Computed values

Th3NbSn5 (P63/mcm); DFT (r2SCAN); total magnetic moment per atom 0.00 μB per atom
ScZrCoCu (F-43m); DFT-PBE; total magnetic moment per atom 0.00 μB per atom
Li3FeP2 (Pn-3m); DFT (r2SCAN); total magnetic moment per atom 0.00 μB per atom
LuThRu (Pnma); DFT (r2SCAN); total magnetic moment per atom 0.00 μB per atom
ZnTaO3F (Pc); r2SCAN+rVV10; total magnetic moment per atom 0.00 μB per atom
neighborite (NaMgF3); r2SCAN0; total magnetic moment per atom 0.00 μB per atom
YBi3 (P63/mmc); DFT (r2SCAN); total magnetic moment per atom 0.00 μB per atom
Ti2Ga2Al3Ge (P4mm); DFT (r2SCAN); total magnetic moment per atom 0.00 μB per atom
Pt5InAs (P4/mmm); DFT (r2SCAN); total magnetic moment per atom 0.00 μB per atom
LuMgCo4 (F-43m); DFT (r2SCAN); total magnetic moment per atom 0.95 μB per atom
Co3TiO5 (C2); r2SCAN+U; total magnetic moment per atom 0.67 μB per atom
K2LiScP2 (Ibam); HSEsol; total magnetic moment per atom 0.00 μB per atom
VMnIrGa (Imm2); DFT (r2SCAN); total magnetic moment per atom 0.00 μB per atom
VMoCl6 (Fdd2); r2SCAN+U+rVV10; total magnetic moment per atom 0.62 μB per atom
Ba2Zn2GaGe (P-6m2); DFT (r2SCAN); total magnetic moment per atom 0.05 μB per atom
Co2AlB (Fm-3m); DFT (r2SCAN); total magnetic moment per atom 0.00 μB per atom
La3BiSe3 (P4/nmm); r2SCAN+rVV10; total magnetic moment per atom 0.00 μB per atom
SrPtSb (P-6m2); DFT (r2SCAN); total magnetic moment per atom 0.00 μB per atom
elpasolite Cs2NaYF6 (Fm-3m); r2SCAN0; total magnetic moment per atom 0.00 μB per atom
Mn2V2O7 (P-31m); r2SCAN+U; total magnetic moment per atom 0.00 μB per atom
W2Ru5B3 (Cmc21); DFT (r2SCAN); total magnetic moment per atom 0.00 μB per atom
NaMnCrF6 (P-421m); r2SCAN+U; total magnetic moment per atom 0.00 μB per atom [measured: NaMnCrF6 (phase not stated): saturation moment per atom 0.67 μB (4.2 K)]
Cs4CrS4 (R3c); DFT-PBE; total magnetic moment per atom 0.22 μB per atom
Cs2SrF4 (Cmcm); DFT-PBEsol; total magnetic moment per atom 0.00 μB per atom
B1 LuS; DFT-PBE; total magnetic moment per atom 0.00 μB per atom
BaLa3Fe4O12 (Cm); r2SCAN+U (remark: the magnetic order is undecided); total magnetic moment per atom 0.45 μB per atom
Ca2Ir2Ge (Immm); DFT-PBE; total magnetic moment per atom 0.00 μB per atom
Li2BaPd (P4/nmm); DFT-PBE; total magnetic moment per atom 0.00 μB per atom
La2MgTcO6 (P21/c); DFT (r2SCAN); total magnetic moment per atom 0.00 μB per atom
Fe3Al2Si3O12 (Ia-3d); r2SCAN+U (remark: the magnetic order is undecided); total magnetic moment per atom 0.00 μB per atom
DySCl (R-3m); DFT-PBE (remark: 4f moments left out); total magnetic moment per atom 0.00 μB per atom
Ti2Ta3C4S (P-3m1); r2SCAN+rVV10; total magnetic moment per atom 0.00 μB per atom